Simulation summary

Calculations on tetragonal barium palladium silver antimonide BaPdAgSb$_{2}$ (space group I-4m2) with r2SCAN+rVV10 yield a ρ × λ (worst axis) of 23.3 ×10⁻¹⁶ Ω m². With r²SCAN, we obtain for Th3Pd4 (space group R-3) a ρ × λ (worst axis) of 27.6 ×10⁻¹⁶ Ω m². Calculations on rhombohedral Mg-Pt-In compound MgPt$_{2}$In$_{4}$ (space group R-3m) with r²SCAN yield a ρ × λ (worst axis) of 25.2 ×10⁻¹⁶ Ω m². Calculations on SrPd2Ag3 (space group P6/mmm) with r²SCAN yield a ρ × λ (worst axis) of 16.4 ×10⁻¹⁶ Ω m².